DFT results

Q: What does r2SCAN-D4//ωB97X-D3(BJ) give for the gas-phase reaction NH3 + SiH(OSiH3)3 → H2 + Si(NH2)(OSiH3)3 (second reactant: a molecular model of a hydride; surface modeled: silica) (remark: not checked against measurements)?
A: The reaction enthalpy at 298 K is -68.4 kJ/mol.

Q: What does r2SCAN-D4//PBE0-D3(BJ) give for the gas-phase reaction GeCl3(NEtMe) → GeHCl3 + MeN=CHMe (remark: not checked against measurements)?
A: The reaction enthalpy at 298 K is 96.7 kJ/mol.

Task: estimate the RPBE//PBE0-D3(BJ) result for the gas-phase reaction Al(CH3)BrCl → AlCl + CH3Br (remark: not checked against measurements).
Answer: reaction enthalpy at 298 K 250.8 kJ/mol

Task: estimate the PW6B95-D3(BJ)//ωB97X-D3(BJ) result for the gas-phase protolysis SiH3N(CH3)2 + HCOOH → SiH2(N(CH3)2)(OCHO) + H2.
Answer: reaction enthalpy at 298 K -100.3 kJ/mol